Crystal & Symmetry & Theory & Result & lab value \\
\hline
SrB$_{2}$C$_{2}$ & #140 & r2SCAN & ρ 3.73 g/cm^3; ΔE vs. competing phases -33 meV/atom; atomisation energy per atom 6.26 eV/atom & - \\
margarite-2M1 (CaAl$_{4}$Si$_{2}$O$_{10}$(OH)$_{2}$) & - & r2SCAN & ρ 3.08 g/cm^3; ΔE vs. competing phases -1 meV/atom; atomisation energy per atom 6.04 eV/atom & density = 3.1 g/cm³ (margarite) \\
TbMn$_{2}$Ge$_{2}$ (terbium manganese germanide) & #139 & r2SCAN & ρ 7.59 g/cm^3; ΔE vs. competing phases -47 meV/atom; DOS at the Fermi level 0.49 per eV per atom & - \\
Sc4PdZn3 & P4/mmm & r2SCAN & ρ 5.46 g/cm^3; ΔE vs. competing phases 0 meV/atom; atomisation energy per atom 3.61 eV/atom; DOS at the Fermi level 0.70 per eV per atom & - \\
Al$_{5}$Sb$_{3}$Te$_{3}$ & #25 & r2SCAN & ρ 4.29 g/cm^3; ΔE vs. competing phases 11 meV/atom; atomisation energy per atom 3.34 eV/atom & - \\
YMnO3 & P63cm & r2SCAN & ρ 5.16 g/cm^3; ΔE vs. competing phases -28 meV/atom; atomisation energy per atom 6.21 eV/atom & density = 5.14 g/cm³ (hexagonal, single crystal) \\
SrV10O15 & Cmce & r²SCAN+U & ρ 5.00 g/cm^3; ΔE vs. competing phases -17 meV/atom & - \\
FeIr$_{10}$B$_{3}$ (iron iridium boride) & #225 & r2SCAN & ρ 18.43 g/cm^3; ΔE vs. competing phases 148 meV/atom; atomisation energy per atom 6.77 eV/atom; DOS at the Fermi level 0.70 per eV per atom & - \\